Simulation summary

* EuSF (P4/nmm): r²SCAN ΔE_f -2.91 eV atom⁻¹